Computed values

crystal & symmetry & system & method & remark & result \\
\hline
α-quartz silica & No. 154 & H–N defect pair ($\mathrm{H_{i}}$–$\mathrm{N_{O}}$), charge -1, spin 1/2, about C1 symmetry, nucleus: H with 1 N at 1.08 Å, part of the defect and with the most spin & r2SCAN on HSE06 geometries & this charge is never the stable one & isotropic hyperfine constant a of the ¹H nucleus 29.2 MHz; ¹H anisotropic hyperfine constant b (A∥ = a + 2b) 26.5 MHz; atomic spin population (Voronoi partitioning) 0.267 electrons \\
scission of surface-bound CCN into surface-bound CN and a carbon adatom on the Si termination of CoSi$_2$(111) & - & - & rev-vdW-DF2 & not checked against measurements; the surface itself rearranges & energy of reaction with all species adsorbed separately 0.77 eV \\
elementary step CH$_2$CO* + * → CH$_2$* + CO* on Rh(211) & - & - & harmonic transition-state theory on RPBE//rev-vdW-DF2 & - & log₁₀ of the forward rate constant k$_f$ (s⁻¹) at 200 °C 13.0; log₁₀ of the forward rate constant k$_f$ (s⁻¹) at 300 °C 13.1; log₁₀ of the forward rate constant k$_f$ (s⁻¹) at 400 °C 13.1; log10 of the reverse rate coefficient in s⁻¹ per surface site at 300 °C, for unit coverages of the reacting species 0.4; log10 of the reactive sticking probability at 300 °C 0.0 \\
interstitial H in amorphous In-Ga-Zn oxide (In:Ga:Zn = 3:1:2) & - & charge -1, as a hydroxyl whose O is bonded to Zn at 2.09 Å, In at 2.20 Å, In at 2.33 Å, with the next O 1.99 Å from H & r²SCAN & a learned potential made the glass; this method's wavenumbers just missed their lab check & ν_O-H (harmonic) 3403 cm^-1; d_O-H 0.984 angstrom; Bader net charge on hydrogen 0.60 e \\
non-crystalline InGaZnO$_4$ & - & Zn atom (bonded to 5 O; 2.77 Å from the defect) at interstitial H (charge +1; as a hydroxyl; nearest metals Ga at 2.4 Å, Zn at 2.5 Å, Zn at 2.7 Å, Zn at 2.8 Å and Ga at 3.0 Å) & r²SCAN & not checked against measurements; a learned potential made the glass; without the cell's charged background, about 0.2 eV higher per unit of positive charge; with the core hole its sign may differ & Zn 1s binding energy shift in the initial-state approximation, relative to the Zn mean in the pristine film 0.22 eV; defect-induced initial-state shift in the Zn 1s binding energy of the same atom 0.15 eV \\
pristine TiN(100) & - & reaction [C4H9S]* + MoOCl4 → Cl* + [C4H9S]MoOCl3 at a full inhibitor layer of butanethiol (bound by BuSH → C4H9S* + ½ H2; 5.6 per nm²), surface cell area 1.78 nm² & r2SCAN+rVV10 & not checked against measurements; in the adsorbed product the ligand only bridges to the surface; other bonds change too; the reference layer relaxed to a lower form & E(adsorbed products) − E(separated reactants) -0.39 eV \\
brookite TiO$_2$:Sn (3 Sn_Ti in 8 f.u.) & - & one special quasirandom structure, stress-free & HSE06 on r2SCAN+rVV10 geometries & the same calculation in r2SCAN+rVV10 missed its lab check; these methods wrongly put other TiO2 phases below rutile; the brookite cell's phonons weren't tested & total energy referenced to the rutile polymorph 27.4 meV per formula unit \\
SiHI2 adsorbed on Si-terminated PtSi(011) (axes b < a < c) & - & - & r2SCAN+rVV10//rev-vdW-DF2 & the same calculation in rev-vdW-DF2 missed its lab check & formation energy (gas-phase references: HI, SiH$_4$, H$_2$) -2.86 eV \\
initially clean amorphous HfO$_2$ with 7.5 O atoms per nm² each replaced by 2 Cl & - & reaction O(surface) + Cl2(g) → 2 Cl(surface) + 1/2 O2(g), 1.20 nm² supercell & r2SCAN+rVV10 & not checked against measurements; a rebuilt layer, which a real surface needn't reach; one patch of a glass that a learned potential made; the slab may be too thin & coverage-averaged reaction energy, 0 → this coverage -0.47 eV \\
3C-silicon carbide & No. 216 & Cd replacing C (CdC) & G₀W₀@r2SCAN + r2SCAN relaxation energies & an unsure finite-size correction; not converged with the cell's size; not checked against measurements & transition level (4+/3+) above E$_v$ 0.56 eV \\
CaRh$_2$P$_2$ & No. 139 & at the r2SCAN equilibrium geometry & LAK & - & Sharvin conductance per unit area through the (001) plane 0.508 ×10¹⁵ S/m²; Sharvin conductance per unit area through the (100) plane 0.307 ×10¹⁵ S/m²; Sharvin conductance per unit area through the (110) plane 0.305 ×10¹⁵ S/m²; Sharvin conductance per unit area through the (101) plane 0.339 ×10¹⁵ S/m²; Sharvin conductance per unit area through the (111) plane 0.325 ×10¹⁵ S/m² \\
(110) surface of molybdenum with a 2×1 superstructure of oxygen in threefold hollows at half-monolayer coverage & - & surface Mo atom (bonded to O and 10 Mo, and to N of the adsorbate; 1.1 Å below the adsorbate-free surface's top heavy atom; one of 2 alike) beside intact adsorbed Zr(NMe2)4, surface coverage 0.89 nm⁻² & RPBE ΔSCF on r2SCAN+rVV10 geometries & its lab check passed, but had no case like this; partly dissociated, with a bond stretched by over 18% & Fermi-referenced Mo 3d5/2 XPS binding energy calibrated to a single measured peak 228.13 eV; E$_B$(Mo 3d5/2) − E$_B$(substrate Mo 3d5/2) 0.24 eV \\